Simulation summary

chalcopyrite CdSnAs2 (space group I-42d)
functional: DFT-PBEsol
volume: 27.9 Å3/atom

LaBiScAlO6 (space group R3)
functional: DFT-PBEsol
theoretical direct band gap: 2.708 eV

VWRhPt (space group Pmmm)
functional: DFT (r2SCAN)
a: 3.793 angstrom
unit-cell parameter b: 3.849 angstrom
c lattice constant: 3.916 angstrom
density: 15.47 g/cc
mean nearest-neighbour distance: 2.702 angstrom
minimum first-shell coordination distance d_min of Pt: 2.702 angstrom

ZrPt2S4Se2 (space group Cm)
functional: SCAN+rVV10
remark: doubtful: the cells may differ in a second way, such as a distortion that only some of them made, so their differences needn't come from the stated change
average electron effective mass: 0.79 m_0

Pb4S2SeTe (space group Cm)
functional: DFT-PBEsol
remark: doubtful
unit-cell parameter b: 4.681 angstrom

FePb2 (space group I4/mcm)
functional: HISS
net spin moment: 1.00 μB/atom

SiSn (space group C2/c)
functional: hybrid DFT (HSE06)
volume: 26.7 Å3/atom

WAu3 (space group Pmmm), using the WPt3 cell parameters
functional: DFT (r2SCAN)
density of states within about 0.2 eV of the Fermi energy: 0.517 states/eV per atom
average Fermi velocity: 4.816 10⁵ m/s
unscreened plasma energy averaged over polarisation directions: 5.250 eV
direction-averaged ρλ: 10.88 10⁻¹⁶ Ω m²

Ca4In (space group I4/m)
functional: DFT (LDA)
incompressibility: 24 GPa

YLuRu4Ge2Si2 (space group Amm2)
functional: DFT (r2SCAN)
mean Lu–neighbor distance (18 nearest neighbors): 3.239 angstrom

Hf2RuZn (space group P4/mmm)
functional: DFT (r2SCAN)
density of states within about 0.2 eV of the Fermi energy: 0.299 states/eV per atom
average Fermi velocity: 4.007 10⁵ m/s
unscreened plasma energy averaged over polarisation directions: 3.015 eV
Drude ħω_p (ab-plane component): 2.880 eV
intraband plasma frequency ω_p (E ∥ c): 3.269 eV
direction-averaged ρλ: 27.98 10⁻¹⁶ Ω m²

CaGeF6 (space group R-3)
functional: DFT-PBEsol
average electron effective mass: 0.72 m_0

Ti2Ru (space group P4/mmm)
functional: DFT (LDA)
density of states within about 0.2 eV of the Fermi energy: 0.913 states/eV per atom

HfRuBr6 (space group P-31m)
functional: r2SCAN+D3(BJ)
highest zone-center phonon frequency of the computed cell: 248.8 cm^-1

Sc4Al3InO12 (space group P-1)
functional: DFT-PBEsol
volume: 9.9 Å3/atom

Na2SiS3 (space group Cmc21)
functional: DFT (r2SCAN)
static dielectric constant κ: 6.3

CaZrGe2O7 (space group C2)
functional: HSE06+BSE
refractive index at λ = 589 nm from the Bethe–Salpeter equation: 1.962

Sc4RhIn (space group P4/mmm)
functional: MACE-MPA-0 (machine-learned potential)
ΔE_f: -0.46 eV/atom

LuIn2S4 (space group Imma)
functional: SG4
ΔE_f: -0.95 eV/atom

Mg2CdZnTe4 (space group I-4)
functional: DFT-PBEsol
static dielectric constant κ: 9.6

SrPdAg4 (space group P-6m2)
functional: DFT (r2SCAN)
volume: 20.8 Å3/atom

Ba2TaO4 (space group I4/mmm)
functional: hybrid DFT (HSE06)
ΔE_f: -2.83 eV/atom

B3As2Sb (space group I-4m2), +1% biaxial strain in the (001) plane
functional: DFT-PBEsol
strain energy: 2.438 meV atom⁻¹
mean in-plane stress σ_∥ (positive = tensile): 2.598 GPa

NbRuNiAl (space group P4mm)
functional: DFT (LDA)
remark: doubtful: it includes the strain energy of another functional's geometry
ΔE_f: -0.40 eV/atom